Calculated properties

Compound  Symmetry  Theory  Remark  E$_f$ [eV per atom]
MoZr$_2$C$_2$  P4/mbm  PET-OMAD-S (machine-learned potential)  -  -0.47
ZrCuSiP  P4/nmm  RPA@r2SCAN  -  -0.75
Sc$_4$Sb$_2$BiP  P$\bar{3}$m1  r²SCAN  -  -1.18
C11H17NS3  P1  r2SCAN+D4  -  -0.12
Rh3CuAl4  Pmmm  RPA@PBEsol  doubtful: it includes the strain energy of another functional's geometry  -0.86
Bi$_3$Cd$_4$SbO$_{14}$  C2/m  r²SCAN  -  -1.17
Ga5FeU  P4/mmm  PBEsol  -  -0.27
SbScO$_3$  R3m  MACE-MPA-0 (machine-learned potential)  -  -2.55